Calculated properties

formula	space group	system	method	remark	result	observed
cubic Sc6Mg2N	Fm-3m, cubic	-	DFT-PBEsol	-	DOS near E_F (about ±0.2 eV) 1.126 states/eV per atom; VRH shear modulus G 41.90 GPa; VRH-averaged elastic modulus E 103.6 GPa; elastic stiffness coefficient c11 97.42 GPa; elastic stiffness coefficient c12 49.69 GPa; elastic stiffness coefficient c44 61.07 GPa	-
tetragonal Ru2CaSb2	I4/mmm, tetragonal	constrained to the LaRu2Sb2 lattice	DFT (r2SCAN)	-	mean nearest-neighbour distance 2.753 Å; mean Ca-site bond distance (CN = 16) 3.522 Å	-
orthorhombic ZnGaHf	Imma, orthorhombic	constrained to the HfGaAl lattice	DFT-PBEsol	-	electron-phonon coupling constant λ 0.309; electron mean free path at room temperature 5.803 nm	-
CrB-type ScSi	-	-	HISS	-	DOS near E_F (about ±0.2 eV) 0.385 states/eV per atom; Fermi-surface average of v_F 5.999 10⁵ m/s	-
rhombohedral ZrSc2N2	R-3m, rhombohedral	-	HSE03+SOC	-	computed bandgap energy 0.00 eV	-
tetragonal In2CuAsSe2	I-4m2, tetragonal	-3% (001) biaxial strain	BEEF-vdW	without LO-TO splitting	highest-frequency Γ mode without LO–TO splitting 217 cm⁻¹	-
tetragonal ZnAu2AlBa	I-4m2, tetragonal	-	HSE12s+SOC	-	DOS near E_F (about ±0.2 eV) 0.410 states/eV per atom	-
tetragonal Al4Ag	I4/m, tetragonal	-	DFT-PBEsol	without LO-TO splitting	highest-frequency Γ mode without LO–TO splitting 292 cm⁻¹	-
tetragonal MgCaK2P2	P-4m2, tetragonal	-	mBJ	doubtful	directionally averaged hole effective mass (harmonic mean) 2.923 m_e	-
tetragonal AlCaSr2	P4/mmm, tetragonal	-	hybrid DFT (HSE06)	-	DOS near E_F (about ±0.2 eV) 0.492 states/eV per atom; Fermi-surface average of v_F 4.429 10⁵ m/s	-
orthorhombic W4TaN5	Amm2, orthorhombic	-	AM05	-	DOS near E_F (about ±0.2 eV) 0.427 states/eV per atom	-
cubic ZnPd3	Pm-3m, cubic	+0.75% (001) biaxial strain	PET-OMAD-S (machine-learned potential)	-	ΔE vs. the undeformed cell 0.166 meV per atom; average in-plane stress (σ_xx + σ_yy)/2 (tensile > 0) 0.300 GPa	-
orthorhombic ordered Cd0.5Mg0.5S0.75Se0.25	Pmm2, orthorhombic	-	hybrid DFT (HSE06)	-	cell volume per atom 24.9 Å³/atom	-
MoAu	Pmmn	on the lattice of TaAu	DFT-PBEsol	-	DOS near E_F (about ±0.2 eV) 0.817 states/eV per atom; direction-averaged Drude plasma frequency 4.825 eV; directionally averaged resistivity–mean free path product 10.05 10⁻¹⁶ Ω m²	-
tetragonal Sb2O2Se	I4/mmm, tetragonal	-	DFT (r2SCAN)	-	formation energy from the elements -0.87 eV atom⁻¹	-
triclinic SiO2	P1, triclinic	-	DFT-PBEsol	-	lattice parameter a 4.930 Å; unit-cell parameter b 7.100 Å; lattice parameter c 7.108 Å; D_calc 1.936 g/cm3; mean nearest-neighbour distance 1.620 Å; mean bond length at the Si site for 4-fold coordination 1.625 Å	density = 2.281 g/cm³ (α-tridymite, triclinic (pseudo-orthorhombic))
PdIn	Pm-3m	-1.6% uniaxial strain along [110]	SevenNet-l3i5 (machine-learned potential)	-	cell volume per atom 18.1 Å³/atom	-
InGa3P3Sb	R3m	-0.5% biaxial strain in the (0001) plane	GFN1-xTB (tight binding)	-	cell volume per atom 24.2 Å³/atom	-
orthorhombic GaBiO3	Pcca, orthorhombic	-	DFT-PBEsol	-	frequency of the lowest Γ-point optical mode (negative values denote imaginary frequencies) 17.06 cm⁻¹; average ε_∞ 5.325; zero-frequency electronic refractive index (directional average) 2.308	-
tetragonal ordered Cd0.2Mg0.8S0.8Se0.2	I-4m2, tetragonal	-1.5% (110) biaxial strain	DFT (r2SCAN)	-	cell volume per atom 23.7 Å³/atom	-
rhombohedral BaGeN	R-3m, rhombohedral	-	DFT-PBEsol	-	DOS near E_F (about ±0.2 eV) 1.009 states/eV per atom; direction-averaged Drude plasma frequency 2.340 eV; Drude ħω_p (ab-plane component) 2.360 eV; bare c-axis plasma frequency ω_p,c 2.300 eV; directionally averaged resistivity–mean free path product 20.77 10⁻¹⁶ Ω m²; ab-plane ρ × λ 22.21 10⁻¹⁶ Ω m²	-
Ca2MgNP	P4/mmm	-	DFT (LDA)	without LO-TO splitting	highest-frequency Γ mode without LO–TO splitting 614 cm⁻¹	-
tetragonal ordered YSc0.5In0.5N2	I4/mmm, tetragonal	-	AM05	-	computed bandgap energy 0.50 eV	-
tetragonal NiTiSi4	P4/mmm, tetragonal	-	DFT (r2SCAN)	-	DOS near E_F (about ±0.2 eV) 0.353 states/eV per atom; direction-averaged Drude plasma frequency 3.938 eV; Drude ħω_p (ab-plane component) 3.847 eV; bare c-axis plasma frequency ω_p,c 4.114 eV; directionally averaged resistivity–mean free path product 16.54 10⁻¹⁶ Ω m²; ab-plane ρ × λ 18.08 10⁻¹⁶ Ω m²	-